With r2SCAN meta-GGA, we obtain for an Au atom occupying a Ta lattice site in hexagonal AlCTa2 (P6_3/mmc, #194) a μ(Au) of 0 μ_B, a V_rel of 4.2 Å³, a nearest Au–Al separation of 2.48 Å, a nearest Au–C separation of 2.78 Å and a nearest Au–Ta separation of 3.14 Å.